{"formula": "monoclinic ZrO2", "case": "Mo at an interstitial site", "xc": "r²SCAN", "Bader charge of the Mo atom (defect charge -1) [e]": 0.71}